With HSE06 on r2SCAN geometries, we obtain for the recoil ejection of HfCl from the surface of initially bare monoclinic HfO2(-111), then modified (added HCl: 0.8 per nm²) (kick along the outward normal to the group HfCl as a whole with ligands that it shared with its neighbours, which has 6 Hf-O and 2 Cl-Hf bonds to the surface and whose Hf lies 1.82 Å below the highest atom, 1.31 nm² cell at 0 K) (remark: not checked against measurements) a frozen-fragment dissociation energy for loss of neutral HfCl of 24.12 eV. With r2SCAN on r2SCAN+rVV10 geometries, we obtain for an N atom (in C4H12NO3Si; bonded to 2 C and Si) of the adsorbed product of the step O-SiH2(NEt2)* + O3 → O-SiH2(NEtCHMe-OOOH)* (earlier: SiH2(NEt2)2 binds at O-H and loses NEt2 as HNEt2) on hydroxylated α-cristobalite SiO2(101) (single silanols, 4.9 OH/nm²) (at a coverage of 0.61/nm²) (remark: the product may have lower forms) a N Bader charge (ground state) of -1.55 e, a Bader charge on N in the core-hole state, including the charge of the hole of -1.33 e and an adsorbate's uptake of Bader electrons in response to core ionisation (overstates the charge transfer) of 0.09. With a mean-field microkinetic model on RPBE//rev-vdW-DF2 (worse than guessing on published processes), we obtain for thermal ALD of CuAl2 on Al-terminated θ-CuAl2(001) from [CuI]3, then Al(CH3)3, then H2 (doses: 10 Pa for 2 s then 100 Pa for 10 s then 100 Pa for 10 s, with 5 s purges) (remark: this model missed its lab check; growth may be false or begin too cold, as the functionals may put it too far downhill; growth from the precursor alone may be false; saturation is unsure, as dense layers rebuild the surface; unlimited, CVD-like growth from an endless supply of gas, off the film's composition, with solid C favoured; not yet steady) a net GPC (Al, 300 °C) of 0.25 atoms/nm² and a net GPC (Cu, 300 °C) of 4.2 atoms/nm². Calculations on a vacancy of Sc next to interstitial H in cubic Sc2O3 [Ia-3] (charge 0, C1 symmetry) with RPBE at r2SCAN's lattice yield a H–O bond length at the defect of 0.990 angstrom, a H...O separation between the hydrogen of the defect and the closest acceptor it points towards of 1.885 angstrom and an O–O bond length at the defect of 1.514 angstrom. With PBEsol on HSE06 geometries, we obtain for V_Si–P_Si in hafnon (HfSiO4) (charge 0, spin 1/2, about C1 symmetry, nucleus: O with 1 Si at 1.63 Å and 2 Hf at 2.13 to 2.23 Å, 2.66 Å from the atom with the most spin) a ¹⁷O Fermi contact term of -7.17 MHz, an anisotropic part b of the ¹⁷O hyperfine interaction (A∥ = a_iso + 2b) of -4.02 MHz and an integrated spin magnetization in the atom's Voronoi volume of 0.023 electrons. With DFT-r2SCAN, we obtain for Zn_In–C_O in bixbyite In2O3 [Ia-3, No. 206] (charge +3, on the In site with 6 O at 2.13 to 2.23 Å, atom: Zn with 1 C at 1.91 Å and 3 O at 1.95 to 1.98 Å, part of the defect) a net Bader charge on Zn in the ground state of 1.14 e. Calculations on a surface O atom (bonded to H and In, and to Ga of the adsorbate; donating an H bond to O; 2.0 Å below the adsorbate-free surface's top heavy atom) beside the adsorbed product of the step O-H* + O-GaEt2* → (O)2GaEt* + C2H6 (earlier: GaEt3 binds at O-H and loses Et as C2H6) on a-InGaZnO4 (6.9 OH/nm²) (at a coverage of 0.86/nm²) with HSE06 ΔSCF on r2SCAN+rVV10 geometries (remark: its lab check passed, but had no case like this; one small patch, and a learned potential made the glass; the surface is metastable, as it has a lower form; the product may have lower forms) yield an O 1s core-level binding energy (CLBE, from the surface's pre-adsorption vacuum level, aligned to one measured peak) of 536.09 eV and an O 1s relative binding energy (substrate line set to zero) of 1.56 eV. Calculations on the Cr(001)/P4mm-PbZr0.5Ti0.5O3(001)/Cr(001) junction in short circuit (17 cation planes thick, ending in (Zr,Ti)O2, ordered alloy, bcc Cr strained to fit the film, abrupt single-domain model) with r2SCAN+rVV10 (remark: not checked against measurements; carriers spilled into the film in r2SCAN+rVV10, so barriers and fields reflect a pinned band edge, not the interface) yield an out-of-plane polarization ratio P_mid-film/P_bulk of 95 %. Calculations on a Zn atom (bonded to 4 O; 3.12 Å from the defect) at interstitial H (charge +1; as a hydroxyl; nearest metals In at 2.7 Å, In at 2.8 Å, Zn at 2.8 Å, Zn at 2.8 Å and Ga at 3.1 Å) in amorphous In-Ga-Zn oxide (In:Ga:Zn = 2:1:3) with LAK on r2SCAN geometries (remark: such values missed their lab check; a learned potential made the glass; includes a lasting rearrangement of the glass; the sign means little, as η is near 1) yield a QCC C_Q for Zn-67 of -22.2 MHz. With harmonic transition-state theory on rev-vdW-DF2, we obtain for the reaction SiCl4* → SiCl3* + Cl* on Si-terminated NbSi2(10-12) precovered with 9.1 Cl per nm² (1.53 nm² cell) (remark: this method missed its lab check on clean surfaces' barriers; the surface itself rearranges; the layer rearranges into a lower form than its reference; the layer has a lower arrangement that the search missed; the barrier may be too high, as the path starts above the reactants' lowest state; counts from the reactant's rearranged layer; the top may be too high, as its layer is in a higher form than the reactant's; the search may have missed a lower arrangement of the layer; may include a further rebuilding of the surface; the barrier may be too low, as DFT didn't follow the whole path; may be too fast, as any rise to the separated fragments isn't counted) a log10(k_f/s⁻¹) at 200 °C of -9.8, a log10(k_f/s⁻¹) at 300 °C of -5.8 and a log10(k_f/s⁻¹) at 400 °C of -3.0. With ωB97M-V/SMD//B3LYP-D4, we obtain for aqueous Zn-Se scission with OH⁻ as the etching species (Zn(OH)(H2O)2-SeH cluster for ZnSe) (hydrolysis reaction, 3 additional explicit waters, etchant concentration 1 mol/L) (remark: this method missed its lab check; the change with temperature is unreliable; the metal has fewer neighbors than in many solids, so may react far more easily than its film; the metal may hold too few waters; ωB97M-V's barriers on metals are below measured ones) an overall free-energy barrier ΔG‡ (80 °C, largest climb from the reactants or any earlier minimum) of 40.7 kJ/mol and a log10 of the Eyring rate constant per bond (s⁻¹) at 80 °C and 1 M etchant of 6.9. With binary-encounter-Bethe (BEB) theory on G0W0 levels//ωB97X-D3(BJ), we obtain for gaseous ZrMe (name: methylzirconium) (remark: not checked against measurements; a ground state's spin is unsure) an electron collisional ionisation rate coefficient in a Maxwellian plasma with kT_e = 2 eV of 3.1e-15 m³/s, an electron collisional ionisation rate coefficient in a Maxwellian plasma with kT_e = 3 eV of 1.2e-14 m³/s, an electron collisional ionisation rate coefficient in a Maxwellian plasma with kT_e = 5 eV of 4.1e-14 m³/s and an electron collisional ionisation rate coefficient in a Maxwellian plasma with kT_e = 10 eV of 1.3e-13 m³/s. Calculations on the transition structure for gas-phase silyl-group transfer between SiH2I2 and Si2Cl6 to form SiHI2SiCl3 and SiHCl3 (reaction path with spin multiplicity 1) with ωB97X-D3(BJ) yield a d(Si–H) of the forming bond of 1.58 angstrom and a Mayer bond order of the forming Si-H bond of 0.47. Calculations on the Zn-doped Σ5 (001) twist grain boundary of fcc Rh (occupying Rh lattice sites, 1.38 solutes per nm²) with LAK + Landauer transport (remark: the same calculation in r2SCAN missed its lab check on pure metals' clean boundaries; may not be converged) yield a change in specific resistance relative to the clean grain boundary of 0.039 fΩ m², an area-specific resistance of 0.414 fΩ m², a mean electron reflectivity of 49.9 % and an area-normalised Landauer conductance, G/A of 1.204 ×10¹⁵ S/m². Calculations on N2H4 on Cl-precovered Ir(111) (7.8 Cl/nm²) (supercell area of 1.03 nm²) with RPBE//rev-vdW-DF2 (remark: the same calculation in rev-vdW-DF2 missed its lab check on clean surfaces; the layer rearranges into a higher form than its reference, and a lower one may exist; the search may have missed a lower arrangement of the layer) yield an adsorption energy, with more negative values meaning stronger binding of -0.95 eV and a change in adsorbate binding energy from the clean surface (positive = weakened, negative = strengthened) of -0.21 eV. Calculations on a Si atom (bonded to 2 Si at 2.36 Å and 1 Ge at 2.47 Å; 2.1 Å from the defect's centre; 0.7 Å into the Si from the interface) at a Ge vacancy (charge -1; spin moment 1 μB; 0.7 Å into the Si0.5Ge0.5 from the interface) in a stack of heteroepitaxial Si0.5Ge0.5 on Si(001) constrained to the substrate's in-plane lattice constant with PBEsol ΔSCF on HSE06 geometries (remark: atoms' shifts narrowly missed their lab check; one small model of the interface; the mean of any spin-split line; includes a wider rearrangement of the stack; atoms move off their sites; the frozen core made Si's shifts 12% too large in test molecules) yield a Si 2p binding energy shift with respect to the same atom without the defect of -0.77 eV. Calculations on the first intermediate in the aqueous cleavage of the Si-O bond of Si(NH2)3-OSiH3 (a cluster model of silicon oxynitride) by HF2⁻ with NH4⁺ (3 further explicit waters, etchant at 1 mol/L, its parts already together, associative path; at this point: adduct) with ωB97M-V/SMD//B3LYP-D4 yield a Wiberg index of the scissile Si–O bond to the leaving group of 0.65, a charge of the central Si in Knizia's intrinsic atomic orbital scheme of 1.80 e, an IAO-derived partial atomic charge on the O being displaced of -1.03 e and a Wiberg bond order of the new Si–F bond of 0.47. Calculations on the reaction of SiH(OH)2-H with F⁻ in water that breaks the Si–H bond (3 additional explicit H₂O, etchant at 1 mol L⁻¹, associative reaction path) with ωB97M-V/SMD//B3LYP-D4 (remark: this method missed its lab check) yield a Gibbs free energy of association of the separated reactants into the reactant complex at 25 °C of 17.4 kJ/mol, a free energy of the Si–F bond-forming transition state TS1 relative to the isolated reactants at 25 °C of 44.4 kJ/mol, a Gibbs free energy of the first intermediate (adduct) relative to the separated reactants at 25 °C of 29.2 kJ/mol, a Gibbs free energy of TS2 (Si–H bond cleavage) relative to the separated reactants at 25 °C of 73.9 kJ/mol, a free energy of intermediate 2, with the bond cleaved and a new group on the centre, relative to the isolated reactants at 25 °C of 50.9 kJ/mol and a free energy of the product complex with respect to the isolated reactants at 25 °C of -62.4 kJ/mol. Calculations on an O atom (of a hydroxyl; neighbours Zn at 1.99 Å (which has 4 O), Zn at 1.99 Å (4 O), In at 2.49 Å (4 O); H at 0.971 Å; 0.97 Å from the defect) at interstitial H (charge -1; as a hydroxyl; nearest metals Zn at 2.4 Å, Zn at 2.4 Å, In at 2.6 Å, In at 2.7 Å and Ga at 3.1 Å) in a-In–Ga–Zn–O with cation ratio In:Ga:Zn = 5:1:6 with DFT-r2SCAN (remark: such values missed their lab check; a learned potential made the glass; it may ionize in a larger cell; metals trap two of the electrons, and in HSE06 such forms are almost never as stable as charge +1) yield a nuclear quadrupole coupling constant C_Q of ¹⁷O of -6.28 MHz and a η_Q of 0.45. With r2SCAN+rVV10, we obtain for the etch step PF3(g) → F (on 3 Sr and 1 Ti) + PF2 (on 1 O and 2 Sr), with the surface's Ti-O, Sr-O and Sr-O parted (PF3 breaking its P-F bond) on bare tetragonal SrTiO3(001), SrO-ended (1.21 nm² cell) (remark: not checked against measurements; the path starts from an adduct; the saddle covers only a later part of the step; the saddle covers only part of the step; the saddle may be that of another motion) a reverse barrier of 0.34 eV. With r2SCAN+rVV10, we obtain for a 6-atom Re cluster on Cu(111) (lowest heaped or upright form) a minimum Re–Re distance within the cluster of 2.34 angstrom, a d_min(Cu_surf) of 2.49 angstrom, a total Bader charge of the cluster of 0.53 e, a total Hirshfeld spin moment of the cluster of 1.6 μ_B and an E_adh, frozen free-cluster reference (positive = bound) of 12.56 eV. Calculations on a surface Pt atom (bonded to 9 Pt, and to 2 C of the adsorbate; 0.2 Å above the adsorbate-free surface's top heavy atom) beside intact adsorbed hexafluoroacetylacetone (enol) on clean (111) surface of platinum (at a coverage of 0.94/nm²) with RPBE ΔSCF on r2SCAN+rVV10 geometries (remark: its lab check passed, but had no case like this) yield a binding energy of the Pt 4f7/2 photoemission line (zero at the Fermi level, calibrated using one measured line) of 71.55 eV and a Pt 4f7/2 relative binding energy (substrate line set to zero) of 0.49 eV. With r2SCAN-D4/SMD//B3LYP-D4, we obtain for hydrolytic cleavage of the silicon–oxygen bond of the SiO2 model compound SiF3-OSi(OH)3 by H3O⁺ in aqueous acid (etchant 1 mol dm⁻³, 1 additional explicit solvent water, associative mechanism) (remark: this method missed its lab check; a lower path may exist; with so few waters the barrier may be far off) an overall free-energy barrier ΔG‡ (25 °C, largest climb from the reactants or any earlier minimum) of 101.5 kJ/mol and a log10 of the Eyring rate constant per bond (s⁻¹) at 25 °C and 1 M etchant of -5.0. With PBEsol + non-self-consistent spin-orbit coupling on rescaled r2SCAN geometries, we obtain for an unsupported (10-10) film with a thickness of 3 nm, made of intermetallic Pd2Al3 [P-3m1, No. 164] (25 atomic layers thick, Al-terminated top and bottom, current in the [0001] direction at 300 K) (remark: not checked against measurements) a Sharvin conductance per unit width with E_F shifted by -0.2 eV of 14.2 G₀/nm, a Sharvin conductance per unit width with E_F shifted by -0.1 eV of 13.2 G₀/nm, a Sharvin conductance per unit width with E_F shifted by +0.1 eV of 13.0 G₀/nm and a Sharvin conductance per unit width with E_F shifted by +0.2 eV of 13.2 G₀/nm. Calculations on an O atom (neighbours Ga at 1.88 Å (which has 4 O), Zn at 1.98 Å (4 O), Zn at 2.00 Å (4 O), Zn at 2.04 Å (4 O)) in amorphous Ga-Zn mixed oxide with a molar Ga-to-Zn ratio of 1:2 (non-defective cell, melt-quench realization 6, spectrum broadened by 1 eV, photon energies calibrated using the experimental ZnO peak) with r2SCAN with a full core hole (remark: not checked against measurements; a learned potential made the glass) yield an O K-edge absorption cross section at the 1st of 3 peaks of 1.35 Mb, an O K-edge absorption cross section at the 2nd of 3 peaks of 1.34 Mb and an O K-edge XANES intensity at the top of peak 3 of 3 (as a cross section) of 0.38 Mb. Calculations on Si grain-boundary diffusion in fcc Al along the Σ5 (310)[001] symmetric tilt boundary with DFT-PBEsol (remark: the same calculation in r2SCAN missed its lab check) yield a ΔE_sub of Si relative to the most stable Si state there of 0.00 eV, a substitutional silicon–aluminum vacancy pair energy relative to the most stable silicon state there of 0.50 eV and an energy penalty for Si as an interstitial or interstitialcy relative to its most stable state there of 0.11 eV. With r2SCAN+rVV10, we obtain for the reaction Al-N + H2 → Al-H + H-N of one molecule with one Al-N bond in non-crystalline Al3O3N (Al–N 1.89 Å, one bond taken as typical, target Al linked to 1 O and 3 N, outgoing N linked to 4 Al at 82°/88°/114° to the bond) (remark: this method missed its lab check on reaction energies; a learned potential made the glass; other bonds change too; the search is unsure in glasses with a metal; the attacked bond doesn't fully break) a Gibbs energy of reaction Δ_rG (25 °C, all partial pressures 1 bar) of 2.17 eV, a Gibbs energy of reaction Δ_rG (400 °C, all partial pressures 1 bar) of 2.67 eV and a Gibbs energy of reaction Δ_rG (900 °C, all partial pressures 1 bar) of 3.36 eV. Calculations on the etch step *OH + *OH → *O + H2O(g) (H2O forming from OH and a neighbouring OH; once the site has reacted with 2 HCl) on adsorbate-free (1-102) surface of alpha-phase Al2O3 (cell area 1.22 nm²) with transition-state theory on RPBE//r2SCAN+rVV10 (remark: not checked against measurements; the initial surface may have a lower form; the products lie above the transition state) yield a log10(k/s⁻¹) for barrier crossing at 25 °C of -6.7, a log10(k/s⁻¹) for barrier crossing at 250 °C of 2.0 and a log10(k/s⁻¹) for barrier crossing at 600 °C of 6.6. With CCSD(T) with a fixed core hole on r2SCAN+rVV10 geometries, we obtain for a C atom (bonded to 2 H and 2 C) of gaseous propane (C3H8) (free molecule) a C 1s chemical shift referenced to the carbon atom bonded to 4 H in the free CH4 molecule of -0.22 eV. With r2SCAN-D4/SMD//B3LYP-D4, we obtain for the F⁻-containing aqueous H2O2 oxidation of the Si-C bond of Si(OSiH3)2(OH)-CH3 (cluster model of a low-k dielectric organosilicate) (3 more explicit waters, c(etchant) = 1 mol/L, etchant preassembled, oxidation in multiple steps) (remark: this method missed its lab check; in ωB97M-V/SMD it lies below a neighboring minimum, so is no barrier from that side) a Gibbs free energy of the first transition state (Si-O bond formation and H transfer) relative to the separated reactants at 25 °C of 65.1 kJ/mol. With r2SCAN+rVV10, we obtain for GaN(10-10), with one NH2 on each top Ga and one H on each top N, after replacing 2.0 NH2 per nm² by F (0.99 nm² cell) a vacuum level shift relative to the unmodified surface, referenced to the electrostatic potential deep in the slab of 0.63 eV. Calculations on Si on As's site next to Si on As's site in zinc-blende GaAs [F-43m] (charge -1, spin 1/2, about C2v symmetry, nucleus: Ga with 1 Si at 2.41 Å and 3 As at 2.46 to 2.49 Å, 2.41 Å from the atom with the most spin, mean of 2 alike) with r2SCAN on HSE06 geometries (remark: probably depends on the cell's size) yield an integrated spin magnetization in the atom's Voronoi volume of 0.035 electrons.